First-principles data

When Fe2P2O7 (P-1) is calculated with r2SCAN+U, the d<sub>NN</sub>(P–O) is 1.52 angstrom and the d<sub>NN</sub>(Fe–O) is 2.01 angstrom.
We ran r2SCAN+rVV10 on rhombohedral Dy<sub>3</sub>K<sub>4</sub>NdTe<sub>8</sub> (R-3m, no. 166) and found that its d<sub>NN</sub>(Dy–Te) is 3.09 angstrom, its d<sub>NN</sub>(Nd–Te) is 3.16 angstrom and its d<sub>NN</sub>(K–Te) is 3.44 angstrom.
When tetragonal O<sub>4</sub>Pd<sub>2</sub>Y (I4<sub>1</sub>/a, no. 88) is calculated with DFT (r2SCAN), the d<sub>NN</sub>(Pd–O) is 2.00 angstrom and the d<sub>NN</sub>(Y–O) is 2.32 angstrom.
We ran r2SCAN+rVV10 on monoclinic ordered Ba<sub>0.5</sub>Sr<sub>1.5</sub>Cu (C2/m, no. 12) and found that its shortest Cu–Cu distance is 2.46 angstrom, its d<sub>NN</sub>(Sr–Cu) is 3.08 angstrom and its d<sub>NN</sub>(Ba–Cu) is 3.19 angstrom.
We ran DFT (r2SCAN) on tetragonal Ca<sub>3</sub>O<sub>4</sub>Zn (P4/mmm, no. 123) and found that its d<sub>NN</sub>(Zn–O) is 2.15 angstrom and its d<sub>NN</sub>(Ca–O) is 2.19 angstrom.
When monoclinic Ag<sub>2</sub>CdSSiTe<sub>3</sub> (Cm, no. 8) is calculated with r2SCAN+rVV10, the d<sub>NN</sub>(Si–S) is 2.14 angstrom, the d<sub>NN</sub>(Ag–S) is 2.51 angstrom, the d<sub>NN</sub>(Si–Te) is 2.52 angstrom and the d<sub>NN</sub>(Cd–S) is 2.66 angstrom.
When monoclinic CoO<sub>10</sub>P<sub>2</sub>Ti<sub>2</sub> (P2<sub>1</sub>/c, no. 14) is calculated with r2SCAN+U, the d<sub>NN</sub>(P–O) is 1.52 angstrom, the d<sub>NN</sub>(Ti–O) is 1.75 angstrom and the d<sub>NN</sub>(Co–O) is 2.08 angstrom.
When orthorhombic CaNb<sub>2</sub>O<sub>4</sub> (Pbcm, no. 57) is calculated with DFT (r2SCAN), the d<sub>NN</sub>(Nb–O) is 2.11 angstrom and the d<sub>NN</sub>(Ca–O) is 2.27 angstrom.
We ran DFT (r2SCAN) on monoclinic O<sub>8</sub>Sr<sub>2</sub>Ti<sub>3</sub> (C2/m, no. 12) and found that its d<sub>NN</sub>(Ti–O) is 1.91 angstrom and its d<sub>NN</sub>(Sr–O) is 2.42 angstrom.
When cubic B<sub>6</sub>Mg<sub>4</sub>O<sub>13</sub> (I-43m, no. 217) is calculated with DFT (r2SCAN), the d<sub>NN</sub>(B–O) is 1.47 angstrom and the d<sub>NN</sub>(Mg–O) is 1.96 angstrom.
When monoclinic CoCrTe<sub>4</sub> (P2/m, no. 10) is calculated with r2SCAN+rVV10, the d<sub>NN</sub>(Co–Te) is 2.55 angstrom and the d<sub>NN</sub>(Cr–Te) is 2.68 angstrom.
We ran DFT (r2SCAN) on La3Ni2P2N3 (I4/mmm) and found that its d<sub>NN</sub>(P–N) is 1.71 angstrom, its d<sub>NN</sub>(Ni–P) is 2.24 angstrom and its d<sub>NN</sub>(La–N) is 2.47 angstrom.
We ran DFT (r2SCAN) on InHf3N2 (P63/mmc) and found that its d<sub>NN</sub>(Hf–N) is 2.25 angstrom and its d<sub>NN</sub>(In–Hf) is 3.07 angstrom.
We ran r2SCAN+rVV10 on rhombohedral BrF<sub>2</sub>Y (R-3m, no. 166) and found that its d<sub>NN</sub>(Y–F) is 2.25 angstrom and its d<sub>NN</sub>(Y–Br) is 3.00 angstrom.
We ran r2SCAN+rVV10 on YCl3 (P-31c) and found that its d<sub>NN</sub>(Y–Cl) is 2.64 angstrom.
We ran r2SCAN+rVV10 on monoclinic AgCuSnTe<sub>3</sub> (P2<sub>1</sub>/m, no. 11) and found that its shortest Cu–Cu distance is 2.51 angstrom, its d<sub>NN</sub>(Cu–Te) is 2.58 angstrom, its d<sub>NN</sub>(Ag–Te) is 2.87 angstrom and its d<sub>NN</sub>(Cu–Sn) is 2.98 angstrom.
We ran r2SCAN+rVV10 on orthorhombic Ba<sub>2</sub>PtSr (Cmcm, no. 63) and found that its d<sub>NN</sub>(Sr–Pt) is 3.03 angstrom and its d<sub>NN</sub>(Ba–Pt) is 3.30 angstrom.
When orthorhombic C<sub>8</sub>H<sub>6</sub>Cl<sub>2</sub>O<sub>4</sub> (Pnma, no. 62) is calculated with r2SCAN+rVV10, the d<sub>NN</sub>(C–H) is 1.09 angstrom, the d<sub>NN</sub>(C–O) is 1.21 angstrom, the shortest C–C distance is 1.36 angstrom and the d<sub>NN</sub>(C–Cl) is 1.71 angstrom.
When ZnTe (R-3m) is calculated with r2SCAN+rVV10, the d<sub>NN</sub>(Zn–Te) is 2.64 angstrom.
We ran r2SCAN+U on orthorhombic La<sub>4</sub>Ni<sub>3</sub>O<sub>10</sub> (Cmce, no. 64) and found that its d<sub>NN</sub>(Ni–O) is 1.92 angstrom and its d<sub>NN</sub>(La–O) is 2.38 angstrom.
When orthorhombic S<sub>2</sub>Sc<sub>3</sub>Se (Immm, no. 71) is calculated with DFT (r2SCAN), the d<sub>NN</sub>(Sc–S) is 2.57 angstrom and the d<sub>NN</sub>(Sc–Se) is 2.65 angstrom.
When orthorhombic Bi<sub>2</sub>S<sub>3</sub> is calculated with r2SCAN+rVV10, the d<sub>NN</sub>(Bi–S) is 2.61 angstrom.
We ran DFT (r2SCAN) on spinel Al<sub>2</sub>S<sub>4</sub>Zn and found that its d<sub>NN</sub>(Zn–S) is 2.33 angstrom and its d<sub>NN</sub>(Al–S) is 2.41 angstrom.
When PbTe (Cmcm) is calculated with r2SCAN+rVV10, the d<sub>NN</sub>(Pb–Te) is 3.01 angstrom.
We ran DFT (r2SCAN) on cubic ordered GaSb<sub>0.125</sub>As<sub>0.875</sub> (F-43m, no. 216) and found that its d<sub>NN</sub>(Ga–As) is 2.45 angstrom and its d<sub>NN</sub>(Ga–Sb) is 2.57 angstrom.
We ran r2SCAN+rVV10 on 1T-NbS2 (P-3m1) and found that its d<sub>NN</sub>(Nb–S) is 2.48 angstrom.
We ran r2SCAN+rVV10 on cubic ordered ZnTe<sub>0.75</sub>Se<sub>0.25</sub> (P-43m, no. 215) and found that its d<sub>NN</sub>(Zn–Se) is 2.49 angstrom and its d<sub>NN</sub>(Zn–Te) is 2.62 angstrom.
When orthorhombic GaRhY (Pnma, no. 62) is calculated with DFT (r2SCAN), the d<sub>NN</sub>(Rh–Ga) is 2.60 angstrom and the d<sub>NN</sub>(Y–Rh) is 2.84 angstrom.
We ran DFT (r2SCAN) on M'-type O<sub>4</sub>TaY and found that its d<sub>NN</sub>(Ta–O) is 1.87 angstrom and its d<sub>NN</sub>(Y–O) is 2.29 angstrom.
We ran r2SCAN+rVV10 on wurtzite CdTe and found that its d<sub>NN</sub>(Cd–Te) is 2.82 angstrom.
We ran r2SCAN+rVV10 on ScP2Se6 (R3) and found that its d<sub>NN</sub>(P–Se) is 2.19 angstrom and its d<sub>NN</sub>(Sc–Se) is 2.70 angstrom.
When TlMo2O2Cl7 (Pmmn) is calculated with r2SCAN+U+rVV10, the d<sub>NN</sub>(Mo–O) is 1.65 angstrom, the d<sub>NN</sub>(Mo–Cl) is 2.32 angstrom and the d<sub>NN</sub>(Tl–Cl) is 3.29 angstrom.